Simulation summary

HSE06 on r2SCAN geometries gives an O atom (bonded to 1 In and 2 Ga; 3.31 Å from the defect) at an O vacancy holding two H (charge +2; as one H on metal and a hydroxyl; the missing O was bonded to 3 In and 1 Ga; nearest metals Ga at 1.9 Å, In at 2.3 Å, In at 2.4 Å, In at 2.6 Å and In at 3.5 Å) in amorphous InGaZnO₄ with a low mass density of 5.53 g cm⁻³ (remark: such values missed their lab check; a learned potential made the glass; includes a lasting rearrangement of the glass) a quadrupole coupling C_Q of ¹⁷O of 4.54 MHz.
r2SCAN-D4//ωB97X-D3(BJ) predicts that the gas-phase protolysis Ru(C2H5)Cp(CO)2 + CH3OH → Ru(C2H5)(CH3O)(CO)2 + CpH (remark: the same calculation in ωB97M-V missed its lab check on activation energies; the saddle lies below the separated products; part of the path wasn't followed, so the barrier may be higher) has an activation enthalpy at 298 K (from separated reactants, singlet path) of 99.1 kJ/mol.